DFT (r2SCAN) run on W segregated at the Σ7 (321)[-111] symmetric tilt grain boundary in fcc Cu, solute at the most compressed Cu site of the GB, 1 atom per 0.96 nm² (remark: this method missed its lab check) finished: segregation energy from a substitutional site in bulk Cu (negative if bound) = 0.37 eV